Simulation summary

PBEsol on HSE06 geometries predicts that an N vacancy with added F (charge 0; 0.2 Å into the GaN from the interface at the Ga face (0001) of GaN; nearest its centre are F at 0.0 Å, Ga at 1.9 Å and Ga at 1.9 Å) in a stack of SiO2 on the polar faces of GaN (remark: atoms' shifts narrowly missed their lab check; one small model of the interface) has an initial-state Ga 2p binding energy shift due to the defect, for a single atom 3.1 Å from the defect centre of 0.15 eV, an initial-state Ga 2p binding energy shift due to the defect, for a single atom 3.3 Å from the defect centre of 0.15 eV, an initial-state Si 2p binding energy shift due to the defect, for a single atom 3.4 Å from the defect centre of -0.49 eV, a change in N 1s binding energy on introducing the defect (initial-state model, single atom, lower in value of 2 kinds of site 3.4 Å from the defect centre) of 0.15 eV, an initial-state N 1s core-level shift (CLS) in binding energy due to the defect for a single atom at 3.4 Å from its centre (higher in value of 2 inequivalent sites there) of 0.31 eV and an initial-state O 1s binding energy shift due to the defect, for a single atom 3.4 Å from the defect centre of -0.30 eV.